Simulation summary

Task: estimate the r2SCAN+rVV10 result for a bilayer of α-In2Se3-type In2Te3 (fourfold side up) on α-In2Se3-type In2Te3 (fourfold side down) with its upper layer shifted 5/12 of the cell's long diagonal from AbBcA AcBbA stacking (sites lettered from the bottom, anions in capitals, AbBcA BaCcB is at 1/3) (remark: not checked against measurements; a layer's own planes slip at some shifts, so it may keep its form only by symmetry).
Answer: energy relative to AbBcA BaCcB stacking 12.85 meV per unit cell, interlayer spacing between the facing atomic planes 3.285 Å and electrostatic potential step (vacuum above minus below) 51.5 mV